{"compound": "2L MoSSe (SeMoS–SMoSe, AbA BcB stacking)", "system": "P⊥ = 1 GPa, sites bottom → top, anions uppercase", "method": "r²SCAN+rVV10", "remark": "not checked against measurements", "electron transfer from the bottom layer to the top layer [×10¹² cm⁻²]": 2.74}